DFT results

crystal & case & method & remark & anisotropic ¹⁹⁵Pt hyperfine coupling constant b (A∥ = a + 2b) [MHz] \\
\hline
4H-silicon carbide & Pt on the Si site ($\mathrm{Pt_{Si}}$), 4H polytype, charge -2, spin 1, on the hexagonal site of Si, about C3v symmetry, nucleus: Pt with 4 C at 2.09 to 2.13 Å, part of the defect and with the most spin & r2SCAN on HSE06 geometries & transition-metal guests' couplings missed their lab check; the ground state is unsure; the orbital term is left out, and may be large; in a test radical the isotropic part was over 25% off the all-electron value & -150 \\